Calculated properties

the aqueous cleavage of the Si-Si bond of Si(SiH3)3-SiH3 (a cluster model of silicon) by HF with H3O⁺, 3 further explicit waters, etchant at 1 mol/L, its parts already together, direct path with no adduct by LC-ωPBE-D3(BJ)/SMD//B3LYP-D4 (remark: this method missed its lab check; the change with temperature is unreliable) → log10 of the pseudo-first-order Eyring rate constant per bond in s⁻¹ at 80 °C and 1 mol/L preassociated etchant -16.2
the aqueous cleavage of the B-N bond of B(OH)2-NHBH2 (a cluster model of boron nitride) by water, 3 further explicit waters, in pure water, associative path by DLPNO-CCSD(T)/CBS//B3LYP-D4 plus ωB97M-V/SMD solvation (remark: this method missed its lab check; the change with temperature is unreliable; a lower path may exist) → per-bond log10 TST rate (rate in s⁻¹) in water alone at T = 80 °C -4.4, per-bond log10 TST rate (rate in s⁻¹) in water alone at T = 160 °C -2.7
aqueous-phase F⁻-induced B–O cleavage of the borosilicate glass model BF2–OSi(OH)3, 3 additional explicit H₂O, etchant at 1 mol L⁻¹, associative reaction path by ωB97M-V/C-PCM//B3LYP-D4 (remark: this method missed its lab check; the change with temperature is unreliable; the vibrations don't confirm a saddle) → log10(k_Eyring/s⁻¹) per bond at 80 °C with 1 mol/L etchant -1.2
breaking of the silicon-silicon bond in SiH(SiH3)2-SiH3 (a molecular model of silicon) by HF under aqueous conditions, 4 additional explicit H₂O, etchant at 1 mol L⁻¹, associative reaction path by PBE0-D3(BJ)/SMD//B3LYP-D4 (remark: this method missed its lab check; the change with temperature is unreliable) → log10(k_Eyring/s⁻¹) per bond at 80 °C with 1 mol/L etchant -7.4
the aqueous cleavage of the Si-C bond of SiF3-CH2CH2SiH3 (a cluster model of SiC or SiCO) by HF, 3 further explicit waters, etchant at 1 mol/L, associative path by LC-ωPBE-D3(BJ)/SMD//B3LYP-D4 (remark: this method missed its lab check; the change with temperature is unreliable) → log10(k_Eyring/s⁻¹) per bond at 80 °C with 1 mol/L etchant -8.8
Zr–O bond-breaking reaction of the ZrO2 model cluster Zr(OH)3-OZr(OH)3 with HO2⁻ (O–O bond retained) in water, 3 extra explicit H2O, [etchant] = 1 M, incoming ligand coordinates to the metal first by LC-ωPBE-D3(BJ)/SMD//B3LYP-D4 (remark: this method missed its lab check; the change with temperature is unreliable; the metal has fewer neighbors than in many solids, so may react far more easily than its film; the metal may hold too few waters; ωB97M-V's barriers on metals are below measured ones; forms with a further bridge, which can be much lower, were left out) → log10(k_Eyring/s⁻¹) per bond at 80 °C with 1 mol/L etchant 6.7
aqueous cleavage of the Si-C bond of Si(OH)F2-CH2SiH3 (a cluster model of SiC or SiCO) by water (helped by ethylenediamine), 3 additional explicit H₂O, etchant at 1 mol L⁻¹, associative reaction path by ωB97M-V/C-PCM//B3LYP-D4 (remark: this method missed its lab check; the change with temperature is unreliable) → log10(k_Eyring/s⁻¹) per bond at 80 °C with 1 mol/L etchant -7.6
aqueous-phase rupture of the Si–Ge linkage in SiH(OH)2-GeH3, a cluster mimicking SiGe, by OH⁻ in the presence of N(CH3)4⁺, associative mechanism, 3 additional explicit waters, preformed etchant complex at 1 mol/L by LC-ωPBE-D3(BJ)/SMD//B3LYP-D4 (remark: this method missed its lab check; the change with temperature is unreliable; ωB97M-V's barriers for Ge and SiGe are far above those from measured etch rates) → log10 of the pseudo-first-order Eyring rate constant per bond in s⁻¹ at 80 °C and 1 mol/L preassociated etchant 6.1
aqueous cleavage of the Si-P bond of SiF3-PH2 (a cluster model of phosphorus-doped silicon) by F⁻, 3 additional explicit H₂O, etchant at 1 mol L⁻¹, associative reaction path by r2SCAN-D4/SMD//B3LYP-D4 (remark: this method missed its lab check; the change with temperature is unreliable) → log10(k_Eyring/s⁻¹) per bond at 80 °C with 1 mol/L etchant 6.1
reaction in water in which H2O2, acting with NH3, oxidizes the Si–Ge bond of SiH3-GeH3 (a molecular model of SiGe), 1 mol dm⁻³ preassociated etchant, 3 further water molecules treated explicitly, oxidation in more than one elementary step by PBE0-D3(BJ)/SMD//B3LYP-D4 (remark: this method missed its lab check; the change with temperature is unreliable; ωB97M-V's barriers for Ge and SiGe are far above those from measured etch rates) → log10 of the pseudo-first-order Eyring rate constant per bond in s⁻¹ at 80 °C and 1 mol/L preassociated etchant 0.6
OH⁻ cleavage of Si-O in Si(CF3)(OH)2-OSiH3(aq), a cluster model of a low-κ film or a silane monolayer, 3 additional explicit H₂O, etchant at 1 mol L⁻¹, associative reaction path by ωB97M-V/C-PCM//B3LYP-D4 (remark: this method missed its lab check; the change with temperature is unreliable) → log10(k_Eyring/s⁻¹) per bond at 80 °C with 1 mol/L etchant 6.5
the aqueous cleavage of the Ge-Si bond of Ge(OH)3-SiH3 (a cluster model of SiGe) by HF with H3O⁺, 3 further explicit waters, etchant at 1 mol/L, its parts already together, associative path by ωB97M-V/C-PCM//B3LYP-D4 (remark: this method missed its lab check; the change with temperature is unreliable; ωB97M-V's barriers for Ge and SiGe are far above those from measured etch rates) → log10 of the pseudo-first-order Eyring rate constant per bond in s⁻¹ at 80 °C and 1 mol/L preassociated etchant -19.2
cleavage of the Al–N bond by aqueous HF2⁻ in the Al(NH2)2(NH3)-NHAl(NH2)2(NH3) cluster model of AlN, 3 extra explicit H2O, [etchant] = 1 M, incoming ligand coordinates to the metal first by LC-ωPBE-D3(BJ)/SMD//B3LYP-D4 (remark: this method missed its lab check; the change with temperature is unreliable; the metal has fewer neighbors than in many solids, so may react far more easily than its film; the metal may hold too few waters; ωB97M-V's barriers on metals are below measured ones; forms with a further bridge, which can be much lower, were left out) → log10(k_Eyring/s⁻¹) per bond at 80 °C with 1 mol/L etchant 5.7
aqueous cleavage of the Si-O bond of Si(CH3)2-O in the ring Si(CH3)2O(SiH2O)3 (a cluster model of a low-k organosilicate) by acid hydrolysis with H3O⁺, 3 additional explicit H₂O, etchant at 1 mol L⁻¹, associative reaction path by r2SCAN-D4/SMD//B3LYP-D4 (remark: this method missed its lab check; the change with temperature is unreliable; probably too high, as the hydronium must stay beside the bond) → log10(k_Eyring/s⁻¹) per bond at 80 °C with 1 mol/L etchant -4.3, log10(k_Eyring/s⁻¹) per bond at 160 °C with 1 mol/L etchant -2.8
wet-chemical oxidation of the Ge-Si bond in SiGe (Ge(OH)3-SiH3 cluster) by F⁻-containing aqueous H2O2, 1 mol dm⁻³ preassociated etchant, 3 further water molecules treated explicitly, oxidation in more than one elementary step by LC-ωPBE-D3(BJ)/SMD//B3LYP-D4 (remark: this method missed its lab check; the change with temperature is unreliable; B3LYP-D4 and ωB97M-V disagree, so the saddle may be misplaced; ωB97M-V's barriers for Ge and SiGe are far above those from measured etch rates) → log10 of the pseudo-first-order Eyring rate constant per bond in s⁻¹ at 80 °C and 1 mol/L preassociated etchant -2.1
the aqueous cleavage of the Si-O bond of Si(OH)2F-OSi(OH)3 (a cluster model of SiO2) by F⁻, 6 further explicit waters, etchant at 1 mol/L, associative path by LC-ωPBE-D3(BJ)/SMD//B3LYP-D4 (remark: this method missed its lab check; the change with temperature is unreliable) → log10(k_Eyring/s⁻¹) per bond at 80 °C with 1 mol/L etchant 3.5
NH3-promoted aqueous hydrolysis of the Si-H bond of the native-oxide-on-silicon model cluster Si(OSiH3)(SiH3)2-H, 3 additional explicit H₂O, etchant at 1 mol L⁻¹, associative reaction path by r2SCAN-D4/SMD//B3LYP-D4 (remark: this method missed its lab check; the change with temperature is unreliable) → log10(k_Eyring/s⁻¹) per bond at 80 °C with 1 mol/L etchant 4.2
HF attack on an In(OH)F(H2O)-NHIn(OH)2(H2O) cluster representing InN with In–N bond rupture in aqueous medium, 3 extra explicit H2O, [etchant] = 1 M, incoming ligand coordinates to the metal first by PBE0-D3(BJ)/SMD//B3LYP-D4 (remark: this method missed its lab check; the change with temperature is unreliable; the metal has fewer neighbors than in many solids, so may react far more easily than its film; the metal may hold too few waters; ωB97M-V's barriers on metals are below measured ones; forms with a further bridge, which can be much lower, were left out) → log10(k_Eyring/s⁻¹) per bond at 80 °C with 1 mol/L etchant 3.5
Si-O bond scission in Si(CH3)2(OH)-OSi(OH)3 (low-k SiCOH cluster model) by aqueous OH⁻ in the presence of N(CH3)4⁺, associative mechanism, 3 additional explicit waters, preformed etchant complex at 1 mol/L by PBE0-D3(BJ)/SMD//B3LYP-D4 (remark: this method missed its lab check; the change with temperature is unreliable) → log10 of the pseudo-first-order Eyring rate constant per bond in s⁻¹ at 80 °C and 1 mol/L preassociated etchant -1.0
the aqueous cleavage of the Ge-Si bond of Ge(SiH3)3-SiH3 (a cluster model of SiGe) by HF with H3O⁺, 3 further explicit waters, etchant at 1 mol/L, its parts already together, direct path with no adduct by LC-ωPBE-D3(BJ)/SMD//B3LYP-D4 (remark: this method missed its lab check; the change with temperature is unreliable; a lower path may exist; ωB97M-V's barriers for Ge and SiGe are far above those from measured etch rates) → log10 of the pseudo-first-order Eyring rate constant per bond in s⁻¹ at 80 °C and 1 mol/L preassociated etchant -18.8
breaking of the Si-N bond by OH⁻(aq) in SiN_x modeled as the cluster SiF3-N(SiH3)2, 1 additional explicit water molecule(s), etchant 1 mol/L, associative pathway by PBE0-D3(BJ)/SMD//B3LYP-D4 (remark: this method missed its lab check; the change with temperature is unreliable; with so few waters the barrier may be far off; ωB97M-V's Si-N barriers are far below those from measured etch rates) → log10(k_Eyring/s⁻¹) per bond at 80 °C with 1 mol/L etchant -0.1
aqueous-phase rupture of the Si-H bond of the Si model Si(SiH3)2(OH)-H by F⁻ accompanied by NH4⁺, associative mechanism, 3 additional explicit waters, preformed etchant complex at 1 mol/L by PBE0-D3(BJ)/SMD//B3LYP-D4 (remark: this method missed its lab check; the change with temperature is unreliable) → log10 of the pseudo-first-order Eyring rate constant per bond in s⁻¹ at 80 °C and 1 mol/L preassociated etchant 1.8
aqueous cleavage of the Si-B bond of SiH2(OH)-BH3⁻ (a cluster model of boron-doped silicon) by HF with H3O⁺, direct mechanism with no adduct intermediate, 3 additional explicit waters, preformed etchant complex at 1 mol/L by DLPNO-CCSD(T)/CBS//B3LYP-D4 plus ωB97M-V/SMD solvation (remark: this method missed its lab check; the change with temperature is unreliable) → log10 of the pseudo-first-order Eyring rate constant per bond in s⁻¹ at 80 °C and 1 mol/L preassociated etchant 1.7
acid hydrolysis of the Si–N bond of SiF2-NH in the SiF2NH(SiH2NH) ring (silicon nitride cluster model) with H3O⁺ in aqueous solution, microsolvated by 3 additional H2O, c(etchant) = 1 mol/L, direct path without an adduct by DLPNO-CCSD(T)/CBS//B3LYP-D4 plus ωB97M-V/SMD solvation (remark: this method missed its lab check; the change with temperature is unreliable; rough, as its top isn't a saddle; ωB97M-V's Si-N barriers are far below those from measured etch rates) → log10(k_Eyring/s⁻¹) per bond at 80 °C with 1 mol/L etchant 5.6, log10(k_Eyring/s⁻¹) per bond at 160 °C with 1 mol/L etchant 5.3
HF attack on a GeH2(SiH3)-SiH3 cluster representing SiGe with Ge–Si bond rupture in aqueous medium, microsolvated by 4 additional H2O, c(etchant) = 1 mol/L, direct path without an adduct by LC-ωPBE-D3(BJ)/SMD//B3LYP-D4 (remark: this method missed its lab check; the change with temperature is unreliable; ωB97M-V's barriers for Ge and SiGe are far above those from measured etch rates) → log10(k_Eyring/s⁻¹) per bond at 80 °C with 1 mol/L etchant -15.1
the aqueous cleavage of the B-N bond of B(NH2)2-NHB(NH2)2 (a cluster model of boron nitride) by acid hydrolysis with H3O⁺, 3 further explicit waters, etchant at 1 mol/L, associative path by PBE0-D3(BJ)/SMD//B3LYP-D4 (remark: this method missed its lab check; the change with temperature is unreliable; probably overstates the barrier, as another protonated group would leave first) → log10(k_Eyring/s⁻¹) per bond at 80 °C with 1 mol/L etchant 5.2, log10(k_Eyring/s⁻¹) per bond at 160 °C with 1 mol/L etchant 6.7
splitting of the silicon model compound SiH(SiH3)2-SiH3 at the Si-Si bond by the F⁻ anion in water, microsolvated by 6 additional H2O, c(etchant) = 1 mol/L, direct path without an adduct by ωB97M-V/C-PCM//B3LYP-D4 (remark: this method missed its lab check; the change with temperature is unreliable) → log10(k_Eyring/s⁻¹) per bond at 80 °C with 1 mol/L etchant -5.1
the aqueous cleavage of the Si-Ge bond of Si(OSiH3)2(GeH3)-GeH3 (a cluster model of SiGe under its native oxide) by F⁻, 3 further explicit waters, etchant at 1 mol/L, associative path by ωB97M-V/C-PCM//B3LYP-D4 (remark: this method missed its lab check; the change with temperature is unreliable; ωB97M-V's barriers for Ge and SiGe are far above those from measured etch rates) → log10(k_Eyring/s⁻¹) per bond at 80 °C with 1 mol/L etchant 6.5
cleavage of the Si–N bond of the silicon nitride cluster model Si(NH2)2(OH)-NHSiH3 by H3PO4 in aqueous solution, 3 additional explicit H₂O, etchant at 1 mol L⁻¹, associative reaction path by DLPNO-CCSD(T)/CBS//B3LYP-D4 plus ωB97M-V/SMD solvation (remark: this method missed its lab check; the change with temperature is unreliable; probably overstates the barrier, as another protonated group would leave first; ωB97M-V's Si-N barriers are far below those from measured etch rates) → log10(k_Eyring/s⁻¹) per bond at 80 °C with 1 mol/L etchant 2.9, log10(k_Eyring/s⁻¹) per bond at 160 °C with 1 mol/L etchant 4.6
HF2⁻ attack cleaving the Si–O bond of Si(CH3)2–O in the cyclic cluster Si(CH3)2O(SiH2O)2 modelling a low-k organosilicate, in aqueous solution, 3 additional explicit H₂O, etchant at 1 mol L⁻¹, associative reaction path by PBE0-D3(BJ)/SMD//B3LYP-D4 (remark: this method missed its lab check; the change with temperature is unreliable) → log10(k_Eyring/s⁻¹) per bond at 80 °C with 1 mol/L etchant -2.6
aqueous-phase reaction of H2O with SiF3-SiH(SiH3)2 (Si cluster model) that breaks the Si-Si bond, in neat water with 3 additional explicit waters, associative route by PBE0-D3(BJ)/SMD//B3LYP-D4 (remark: this method missed its lab check; the change with temperature is unreliable) → per-bond log10 TST rate (rate in s⁻¹) in water alone at T = 80 °C 0.6, per-bond log10 TST rate (rate in s⁻¹) in water alone at T = 160 °C 1.3
the aqueous oxidation of the Al-P bond of Al(OH)2(H2O)-PH2 (a cluster model of AlP) by Br2, 3 further explicit waters, etchant at 1 mol/L, multistep oxidation by r2SCAN-D4/SMD//B3LYP-D4 (remark: this method missed its lab check; the change with temperature is unreliable; rough, as its top isn't a saddle; the metal has fewer neighbors than in many solids, so may react far more easily than its film; the metal may hold too few waters; ωB97M-V's barriers on metals are below measured ones) → log10(k_Eyring/s⁻¹) per bond at 80 °C with 1 mol/L etchant 11.7